Simulation summary

Q: What does rev-vdW-DF2 give for Ir(CH2CHCH2) on Ir(111) with 5.8 preadsorbed N atoms per nm² (simulation cell of 1.03 nm² in the surface plane)?
A: The shortest bond from adsorbate Ir to surface Ir is 2.56 Å, the longest Ir-C bond length within the adsorbate is 2.12 Å, the longest C-H bond length within the adsorbate is 1.10 Å and the longest C-C bond length within the adsorbate is 1.44 Å.